Simulation summary

| Compound | Space group | Case | expt. | Theory | Remark | ΔH_f [eV/atom] |
|---|---|---|---|---|---|---|
| Zr2CN | No. 12 | - | - | PET-OMAD-S (machine-learned potential) | - | -1.52 |
| TiVO4 | No. 166 | - | - | DFT (PBEsol) | - | -2.53 |
| RhNiCu | No. 42 | - | - | DFT (PBE) | - | 0.16 |
| zirconium orthogermanate | No. 113 | - | - | DFT (PBEsol) | doubtful: it includes the strain energy of another functional's geometry | -2.53 |
| HfSnO4 | No. 115 | - | - | DFT (PBEsol) | doubtful: it includes the strain energy of another functional's geometry | -2.71 |
| Sr3Co4Sb4 | No. 42 | - | - | DFT (PBE) | - | -0.42 |
| Al3Ge2 | P4/mbm | - | - | DFT (PBEsol) | - | 0.14 |
| PtMoSe4 | P3m1 | - | - | MS2 | doubtful: it includes the strain energy of another functional's geometry | -0.32 |
| delta-Ni2Al3 | No. 164 | - | formation enthalpy -67.5 kcal/mol (298 K) | vdW-DF-cx | doubtful: it includes the strain energy of another functional's geometry | -0.60 |
| K4PtPd | No. 166 | - | - | DFT (r2SCAN) | - | 0.03 |
| Sr3Mn2WO9 | P63mc | - | - | PBE+U | - | -2.65 |
| thallium pyrovanadate | No. 164 | - | - | PBE+U | - | -1.83 |
| FeCoGeSi | No. 4 | - | - | DFT (PBE) | - | -0.33 |
| ilmenite-type zinc metasilicate | - | - | ZnSiO3 (phase not stated): formation enthalpy -1262 kJ/mol, or -2.616 eV/atom | WC | - | -2.39 |
| PtCu2Al3 | No. 123 | - | - | revPBE | doubtful: it includes the strain energy of another functional's geometry | -0.41 |
| ordered HfSi0.5Ge0.5 | No. 47 | - | - | DFT (PBE) | doubtful: it includes the strain energy of another functional's geometry | -0.44 |
| Zr2As2S | P63/mmc | - | - | DFT (PBEsol) | - | -0.87 |
| Co2ZnO3 | No. 12 | in the ferromagnetic phase | - | DFT (r2SCAN) | doubtful: it includes the strain energy of another functional's geometry | -1.14 |
| SbNbO4 | No. 65 | - | - | TPSS | doubtful: it includes the strain energy of another functional's geometry | -1.97 |
| La2Mg17 | R-3m | - | - | optB88-vdW | doubtful: it includes the strain energy of another functional's geometry | -0.08 |
| Al3AsSb2 | No. 156 | - | - | PET-MAD-S 1.6+D3(BJ) (machine-learned potential) | - | -0.31 |
| TiSiO4 | Cmmm | - | - | MS2 | - | -2.81 |
| In2Ga3AlN6 | No. 156 | - | - | PBE+D3(BJ) | - | -0.55 |
| LiPtIn2 | No. 225 | - | - | PET-MAD-S 1.6 (machine-learned potential) | - | -0.59 |
| spinel Y2CdSe4 | Fd-3m | - | - | revPBE | doubtful: it includes the strain energy of another functional's geometry | -1.52 |
| In4B2P3Sb2As | Cm | - | - | DFT (PBEsol) | - | 0.06 |
| Ti2W5 | No. 69 | - | - | PET-MAD-S 1.6 (machine-learned potential) | - | -0.05 |
| KAlZr2O6 | No. 38 | - | - | DFT (r2SCAN) | doubtful: it includes the strain energy of another functional's geometry | -3.09 |
| In2AlAsSb2 | Pm | - | - | PBEsol+D3(BJ) | doubtful: it includes the strain energy of another functional's geometry | -0.03 |
| Sn3PtTe8 | P-3m1 | - | - | SCAN | doubtful: it includes the strain energy of another functional's geometry | -0.16 |
| ordered BaZr0.5Ti0.5O3 | No. 99 | - | - | MACE-MPA-0+D3(BJ) (machine-learned potential) | - | -3.39 |
| ordered MgSn0.5Si0.5O3 | No. 146 | - | - | DFT (PBEsol) | - | -2.45 |